formula, space group, system, method, remark, result, measured
Zn3SeTe2, Imm2, -, Stillinger-Weber (force field), -, volume 26 Å³/atom, -
TiMoC2, R-3m, "(10-10)-oriented surface, 4.4 Å thick layer", PW91, -, density of states within about 0.2 eV of the Fermi level 0.530 states/eV per atom, -
ordered Si0.5Ge0.25Sn0.25, R3m, "bismuth atom occupying a tin lattice site, 1-in-7 replacement", PBE, -, substitution energy 0.9 eV, -
FeCo2Ni3, P4mm, "(110)-oriented surface, 6.9 Å thick layer", AM05, doubtful: it includes the strain energy of another functional's geometry, surface energy 3.0 J/m2, -
alpha-Ti, P63/mmc, "neutral Ti vacancy, 36-atom cell, from the pure elements", r²SCAN, doubtful: it includes the strain energy of another functional's geometry, formation energy 2.4 eV, Ti (P63/mmc): vacancy formation energy 1.27 eV
Y2TaSbO8, P2, -, r²SCAN, doubtful: it includes the strain energy of another functional's geometry, formation energy -3.1 eV/atom, -
ThCr2B6, Immm, "F substituting for B (site 2 of 2), 5.56% F", PBEsol, -, density of states within about 0.4 eV of the Fermi level 0.462 states/eV per atom, -
ordered WSe0.5Te1.5, C2/m, -, GLLB-SC, doubtful, hole mass (harmonic mean over directions) 1.678 m_e, -
ordered In0.5Al0.5Sb, P3m1, "neutral indium antisite on the aluminum site, 36-atom supercell, referenced to the pure elements", r²SCAN, -, formation energy 0.0 eV, -
manganese(II) molybdate, P2/c, "neutral lithium interstitial defect, supercell of 24 atoms", LDA, "not the ground state; doubtful: the moment doesn't fit the electron count, so bands are partly filled on this k-mesh", net spin moment of the cell 10.11 μB; largest spin moment on one atom 2.053 μB, -
MoSiC2, P3m1, -, SevenNet-0 (machine-learned potential), -, bulk modulus 194 GPa, -
CsCrAsPTe7, P1, -, PW91, doubtful: the gap is so narrow that the bands may be inverted, hole mass (harmonic mean over directions) 0.720 m_e, -